DFT results

CuHg2GaS4 (copper mercury gallium sulfide) in #82 / r²SCAN (remark: doubtful: two programs disagree under PBEsol) / ⟨d_NN⟩ (Ga site, 4-fold coordination): 2.298 Å
Ga2ZnSnN4 in Pm / PBEsol / ⟨d_NN⟩ (Ga site, 4-fold coordination): 1.975 Å